r2SCAN on PBEsol geometries predicts that Au on Rh's site at the 1/2⟨110⟩ 60° dislocation in Rh [Fm-3m] (Burgers vector 1/2⟨110⟩, line along ⟨110⟩, glide plane (111), one defect per 8.0 Å of line) (remark: this method missed its lab check in other metals) has a segregation energy to the dislocation, sign chosen so that positive means attraction of 0.47 eV.
transition-state theory on HSE06-D3(BJ)//r2SCAN+rVV10 with a CCSD(T) cluster correction predicts that the reaction F* + H* → HF(g) (recombinative desorption) at two bonded surface atoms (Ge-F and Ge-H) on otherwise H-saturated Si(110) (periodic surface cell, 1.25 nm²) (remark: r2SCAN+rVV10 missed its lab check on barriers) has a log10 k (k in s⁻¹) at 400 °C of -3.9, a log10 k (k in s⁻¹) at 600 °C of 0.0, a log10 k (k in s⁻¹) at 800 °C of 2.5 and a log10 k (k in s⁻¹) at 1000 °C of 4.2.
r2SCAN + T-matrix and Boltzmann transport predicts that Ti on the Ga site in rhombohedral ZnInGaO₄ [R3m, no. 160] (ordered structure, +1 charge state, defect concentration 1×10²⁰ cm⁻³, 300 K, RTA, electron-phonon scattering neglected) (remark: this method missed its lab check on dopants that give free carriers; the defect's scattering is probably a little low; the real, disordered material conducts heat much less well) has a phonon frequency f_50 at 50% of the accumulated κph of 1.7 THz and a phonon mean free path (MFP) at which cumulative κ reaches 50% of the total of 180 nm.
r2SCAN predicts that an O atom (bonded to 2 Ga and 2 Zn at 1.90 to 2.03 Å) in amorphous 1:3:2 indium-gallium-zinc oxide (pristine structure from quench run 7) (remark: such values missed their lab check; a learned potential made the glass) has a ¹⁷O quadrupole coupling C_Q (eQV_zz/h) of -2.02 MHz and a quadrupole asymmetry parameter η of 0.29.
LAK + Boltzmann transport with a constant relaxation time gives trigonal ZrCu₂P₂ [P-3m1, no. 164] (r2SCAN-relaxed structure) (remark: the same calculation in r2SCAN missed its lab check on Hall coefficients for a constant mean free path; the mean Hall coefficient's sign depends on the scattering that is assumed) an ordinary Hall effect (OHE) coefficient in a weak a-axis magnetic field at 295 K (negative for electrons) of -4.65 ×10⁻¹⁰ m³/C, a low-field ordinary RH (295 K, H ∥ c) of 25.3 ×10⁻¹⁰ m³/C and an orientation-averaged normal Hall coefficient at 295 K (low field, negative for n-type conduction) of 5.33 ×10⁻¹⁰ m³/C.
LC-ωPBE-D3(BJ)/SMD//B3LYP-D4 predicts that the attack of aqueous HF₂⁻ on the SiGe cluster model Si(GeH₃)(SiH₃)(OH)-SiH₃ with cleavage of the Si–Si bond (with 3 extra explicit water molecules and 1 M etchant, via an associative route) (remark: this method missed its lab check; the change with temperature is unreliable; rough, as its top isn't a saddle) has a log10 of the Eyring rate constant per bond (s⁻¹) at 80 °C and 1 M etchant of -2.5.
optB88-vdW//r2SCAN+rVV10 predicts that the reaction O-H* + benzaldehyde → O-(benzaldehyde·H)* on amorphous SiO₂ surface with an OH density of 4.1 nm⁻² (simulation cell cross-section 1.45 nm²) (remark: r2SCAN+rVV10 missed its lab check on barriers; one patch of a glass that a learned potential made; the slab has a lower form) has an activation barrier from the adsorbed state of 1.35 eV and a ΔE‡ relative to the separated reactants of -0.18 eV.
scalar-relativistic MP2 predicts that a pair of neutral N and W atoms in vacuum (lowest-energy state found, zero impact parameter, as a function of c.m. collision energy) (remark: not checked against measurements; less sure, as one determinant describes the pair poorly) has a distance of closest approach at 300 eV of 0.659 Å.
HSE06 ΔSCF predicts that an O atom (bonded to 2 Si at 1.70 to 1.71 Å and 1 Zr at 2.36 Å; 1.4 Å into the amorphous SiO2 from the interface) in a stack of amorphous SiO₂ capped with amorphous Hf₀.₅Zr₀.₅O₂ (remark: atoms' shifts narrowly missed their lab check; one small model of the interface; includes this model's interface dipole) has a core-level shift (CLS) of O 1s from its mean binding energy at interior sites of the amorphous Hf₀.₅Zr₀.₅O₂ of 2.32 eV.
LAK on r2SCAN geometries gives an H atom (neighbours Zn at 1.68 Å (which has 3 O), Zn at 1.85 Å (4 O); nearest O at 2.51 and 2.54 Å) with the most spin in its sphere at interstitial H (charge 0; as H on metal; nearest metals Zn at 1.7 Å, Zn at 1.9 Å, Ga at 2.9 Å, Zn at 3.6 Å and Ga at 3.7 Å) in a-GaZnO (Ga:Zn = 1:2) (remark: a learned potential made the glass; the structure isn't a minimum in HSE06; this form is never the stable one in HSE06) an isotropic hyperfine coupling a_iso(¹H) of 633 MHz, a weakest principal hyperfine coupling to the hydrogen-1 nucleus of 631 MHz, a ¹H hyperfine interaction along the principal axis of second-strongest coupling of 633 MHz and a ¹H HFCC (largest-magnitude principal component) of 635 MHz.
r2SCAN predicts that the (332)[1-10] symmetric tilt grain boundary in θ-CuAl2 (remark: may include another fault beside the boundary) has a closest Al-Al approach of 2.67 Å, a shortest Al-Cu contact of 2.51 Å and a closest Cu-Cu approach of 2.40 Å.
r2SCAN+rVV10 predicts that the etch step *NbCl2 + *Cl → NbCl3(g) (the Nb is an adatom, and takes Cl from the terrace) on Nb(110) with its terrace covered by 3.3 Cl per nm² (1.23 nm^2 surface supercell) has an atomic charge of the reacting Cl atom at the transition state from Bader analysis of -0.73 e.
ωB97M-V/C-PCM//B3LYP-D4 predicts that the aqueous reaction CH3COOH + Si(OH)3(OSiF(OH)2) → SiF(OH)2(OC(O)(CH3)) + Si(OH)4 (undissociated molecules at 1 mol/L in pure water, no explicit solvent) (remark: checked against only a few measurements) has a Gibbs free energy of reaction at 25 °C of 30.8 kJ mol⁻¹.
HSE06 on r2SCAN geometries gives an O atom (bonded to 3 Ga; 3.46 Å from the defect) at an O vacancy (charge +2; the missing O was bonded to 3 Ga; nearest metals Ga at 2.0 Å, Ga at 2.2 Å, Ga at 2.3 Å, Ga at 3.2 Å and Ga at 3.9 Å) in a-InGaO (In:Ga = 1:5) (remark: such values missed their lab check; a learned potential made the glass) a ¹⁷O quadrupole coupling C_Q (eQV_zz/h) of -4.88 MHz.
r2SCAN+rVV10 predicts that TiCl4 adsorbed on TiN(111), with a full layer of NH in the places of the next N (coverage 1.08 per nm², intact) (remark: not checked against measurements; an idealized termination) has an adsorbate binding energy Eb (more negative = stronger binding) of -1.14 eV.
harmonic transition-state theory on RPBE//rev-vdW-DF2 gives the splitting of surface-bound Mo(NH₂)(CO)₃ into surface-bound Mo(NH)(CO)₃ and one hydrogen adatom on the (001) face of beta-Mo₂N terminated by molybdenum and nitrogen a log10 k_fwd (s⁻¹) at 200 °C of 2.0, a log10 k_fwd (s⁻¹) at 300 °C of 4.0, a log10 k_fwd (s⁻¹) at 400 °C of 5.4 and a lg(k_rev/s⁻¹) at 300 °C, site-normalised, unit coverages of 2.4.
rev-vdW-DF2 gives the elementary step CH₂CN* + * → CH₂* + CN* on Si-terminated TaSi₂(10-12) (remark: not checked against measurements; the surface itself rearranges) a reaction energy at infinite separation of the adsorbed species of 0.05 eV.
HSE06 predicts that a complex of an interstitial F atom and an interstitial O atom in diamond cubic Si (charge 0, spin 1/2, about Cs symmetry, nucleus: Si with 4 Si at 2.31 to 2.37 Å and 1 F at 2.49 Å, 2.33 Å from the atom with the most spin) (remark: this charge is never the stable one) has a Voronoi atomic spin population ρ of 0.027 electrons, an atomic s spin population ρs (PAW sphere) of 0.006 electrons, a site-projected net spin of p character (PAW sphere) of 0.005 electrons and a d contribution to the site's PAW-sphere spin magnetisation of 0.002 electrons.
r2SCAN + a Boltzmann size-effect model predicts that orthorhombic MgNiGe [Pnma, no. 62] (J ⟂ [001] within the (110) surface plane, single crystal, Fuchs-Sondheimer-type diffuse surfaces with p = 0) (remark: not checked against measurements; its bulk resistivity comes from a calculation that missed its lab check) has a film resistivity ρ at t = 5 nm, T = 295 K of 47.3 micro-ohm cm, a film resistivity ρ at t = 10 nm, T = 295 K of 36.8 micro-ohm cm and a film resistivity ρ at t = 20 nm, T = 295 K of 31.1 micro-ohm cm.
HSE06-D3(BJ)//r2SCAN+rVV10 predicts that the reaction Mn* + 2 Cl* + PMe3(g) → Mn vacancy + MnCl2(PMe3)(g) at a top Mn atom (originally bonded to 5 Cl) on MnCl₂(10-14) surface (1.58 nm^2 surface supercell) (remark: not checked against measurements) has an energy of the overall reaction per atom removed of 1.84 eV.
r2SCAN with half a core hole predicts that an O atom (neighbours Ga at 1.87 Å (which has 5 O), Zn at 2.00 Å (4 O), Zn at 2.04 Å (5 O), In at 2.32 Å (6 O)) in amorphous 1:1:4 indium-gallium-zinc oxide (melt-quench model no. 1, without defects, 1 eV smearing, energy calibration from the experimental ZnO peak position) (remark: such values missed their lab check; a learned potential made the glass) has an O K-edge absorption threshold (taken at a cross-section of 0.25 Mb) of 531.84 eV, a centre of gravity of the oxygen K-edge X-ray absorption spectrum over 528–548 eV of 539.15 eV, a X-ray absorption peak energy Ep (O K edge, 1st of 3 peaks) of 534.1 eV, a photon energy of O K-edge absorption peak 2 of 3 of 536.9 eV and an energy position of peak 3 of 3 in the O K-edge absorption spectrum of 539.8 eV.
r2SCAN+rVV10 predicts that monoclinic (P21/c) HfO2 with Ce on 12.5% of the cation sites, with the dopants filling adjacent cation planes in turn, normal to the polar phase's a axis (stress-free, Hf28Ce4O64 cell) has a mass density of 9.707 g/cm^3 and an effective infrared-active mode frequency of 330 1/cm.
ωB97M-V//ωB97X-D3(BJ) gives the gas-phase dissociation ZnH(NHtBu) → ZnH + NHtBu (remark: not checked against measurements) a bond dissociation energy D_0 of 3.36 eV.
HISS gives a peroxide defect formed by hole self-trapping (charge state +2) in amorphous In-Ga-Zn-O (In:Ga:Zn = 2:3:1) (on atoms within a few Å of an O site at the top of the valence band, originally bonded to Ga at 1.79 Å, In at 2.06 Å) (remark: a learned potential made the glass; not checked against measurements, and a related check on crystals missed; one site in one model) a trap depth Ec − Et (+2/0) of 1.88 eV and a trap level Et − Ev (+2/0) of 1.76 eV.
RPBE-D3//r2SCAN+rVV10 predicts that GaMe3 adsorbed on bare β-Ga2O3(010) (non-dissociative adsorption, θ = 0.73 nm⁻²) (remark: not checked against measurements; the surface is metastable, as it has a lower form; at best metastable, as a reacted form is lower in r2SCAN+rVV10) has an adsorbate binding energy Eb (more negative = stronger binding) of -0.87 eV.
B3LYP-D4/C-PCM with 12 explicit outer waters predicts that [Pd(NH₃)(OH)(H₂O)₂]+ in aqueous media (S = 0 state in square-planar geometry) has an average Pd–N(NH₃) bond distance of 2.024 Å, a mean bond length ⟨Pd–OH⟩ of 1.996 Å, a mean bond length ⟨Pd–Ow⟩ of 2.091 Å, a number of hydrogen bonds donated to outer-sphere water molecules of 8 and a count of accepted hydrogen bonds from outer-sphere water of 5.
r2SCAN predicts that cubic SiC [F-43m, no. 216] ((111)[11-2] shear loading, all other σij = 0) has a Si-C bond length (most elongated bond of this type) under a shear strain of 17.5% of 1.907 Å, a Si-C bond length (most elongated bond of this type) under a shear strain of 21% of 1.916 Å, a Si-C bond length (most elongated bond of this type) under a shear strain of 24.5% of 1.925 Å, a Si-C bond length (most elongated bond of this type) under a shear strain of 28% of 1.935 Å, a Si-C bond length (most elongated bond of this type) under a shear strain of 31.5% of 1.947 Å and a Si-C bond length (most elongated bond of this type) under a shear strain of 35% of 1.960 Å.
r2SCAN+rVV10 predicts that the removal of one surface atom as CuBr(g) on initially bare Cu(110), after adsorbing 11.2 Br per nm² (0.72 nm² cell) (remark: not checked against measurements; a rebuilt layer, which a real surface needn't reach; an upper bound) has a removal energy of the most easily removed site found, with surface species providing any ligands of 3.19 eV.
r2SCAN-D4//ωB97X-D3(BJ) predicts that the reactant complex of the gas-phase abstraction Hf(N(CH3)2)4 + H → Hf(CH3NCH2)(N(CH3)2)3 + H2 (2S+1 = 2) (remark: not checked against measurements) has a H_rel (298 K, separated reactants as zero) of -57.2 kJ mol⁻¹.
r2SCAN+rVV10 predicts that the reaction Si-H + NH3 → Si-NH2 + H2 of one molecule with one Si-H bond in hydrogenated amorphous silicon carbon nitride (SiCN:H) with 39 at.% H (model composition Si₃₆N₂₂C₂₈H₅₄) (at one 1.49 Å bond picked for a low transition state, with the attacked Si bonded to 1 H, 1 N and 2 C, and the leaving H to 1 Si, in the product) (remark: the glass is a bond-switching model) has a net Bader charge of the silicon atom under attack of 2.96 e and a partial charge (Bader) on the molecule's N of -1.60 e.
r2SCAN predicts that Mo (bcc) sigma-5 (210)[001] symmetric tilt boundary containing Mg (one segregated atom for every 0.89 nm² of boundary) (remark: this method missed its lab check) has a segregation energy at the preferred site with respect to the substitutional position in bulk Mo (negative = exothermic) of -0.64 eV.
rev-vdW-DF2 predicts that dissociation of adsorbed SiHOH into SiOH* and H* on Si-terminated t-WSi₂(112) (tetragonal) (remark: this method missed its lab check; the barrier may be too low, as DFT didn't follow the whole path) has a forward activation barrier from the adsorbed reactant of 0.64 eV.